When Pd4TeSeS6 [P1] is calculated with GGA-PBEsol, the mixing enthalpy with respect to Pc Pd2SeS3 and Pc Pd2TeS3 is 0.367 meV per atom.